## Al substituting for Ga near the pseudomorphic Al₀.₂₅Ga₀.₇₅N/GaN(0001) interface, 6.2 Å into GaN from interface 1, Ga-polarity (0001) face of GaN touching Al₀.₂₅Ga₀.₇₅N, 4 bonds to N
HISS results
remark: one site in one model; shallow levels aren't counted
stable charge across the gap of GaN: 0.00 e

## an O vacancy with added NH near the interface of SiO2 on the polar faces of GaN, 0.7 Å into the amorphous SiO2 from interface 1, the Ga face, (0001), of GaN against SiO2
r²SCAN results
remark: one site in one model; shallow levels aren't counted
stable charge across the gap of GaN: 0.00 e

## near-interface O vacancy in HfO₂/GaN(0001), HfO₂/GaN interface #1 (Ga-polar, (0001)), 3.0 Å on the amorphous HfO₂ side, bonded to 3 Hf
HISS results
remark: one site in one model; shallow levels aren't counted; the defect moves or rebonds away from this site; a lower structure may be missing
stable charge across the gap of GaN: 2 e